Calculated properties

We ran rVV10 on Ta substituting for Pt in PtTe (space group R-3m) (1 in 14) and found that its substitutional energy is 0.40 eV.

When an Al3In2P3Sb2(11-20) slab (space group #160) (8.3 Å thick) is calculated with HLE16, the theoretical VBM–CBM gap is 1.69 eV.

When a Li6S2Se(101) slab (space group #139) (4.0 Å thick) is calculated with HSE, the theoretical minimum vertical band gap is 4.027 eV.

We ran PET-OMat-S (machine-learned potential) on Ag2S2ScSe4Sr2Y (space group #12) and found that its S-wave velocity of the polycrystalline material is 2.253 km/s and its Debye temperature from elastic constants is 258.6 K.

We ran HSE on KHgTlTe (space group F-43m) and found that its theoretical maximum bandgap in the neighbourhood of the Fermi energy is 1.783 eV and its theoretical electronic gap between occupied and empty levels is 1.783 eV.

We ran PET-OMat-S (machine-learned potential) on IrNi3Sc2 (space group #166) and found that its E_form is -0.63 eV atom⁻¹.

We ran HISS+SOC on an AgAuIn(100) slab (space group #107) (10.7 Å thick) and found that its density of states N(E) averaged over approximately EF ± 0.2 eV is 0.260 states/eV per atom.

We ran HSE on a CCrGaNb(11-20) slab (space group #186) (7.5 Å thick) and found that its theoretical VBM–CBM gap is 0.00 eV.

We ran PET-MAD-S 1.6 (machine-learned potential) on Bi2Cs2Rb2Zn (space group #166) and found that its V/N is 53.6 Å³ per atom.

We ran GGA-PBEsol on Ag3C6K2Rb (space group #12) and found that its V/N is 24.1 Å³ per atom.

When a (10-10)-oriented slab of Bi2InPd6 (thickness t ≈ 13 Å (ordered-cell indices), Zn substitution at the outermost Pd sites) is calculated with GGA-PBEsol, the density of states N(E) averaged over approximately EF ± 0.2 eV is 0.380 states/eV per atom.

When the point defect V_Ga^0 (site 3 of 5) in As3Ga5InSb3 (space group #25) (simulation box of 24 atoms) is calculated with optB86b-vdW, the theoretical electronic gap between occupied and empty levels is 0.000 eV.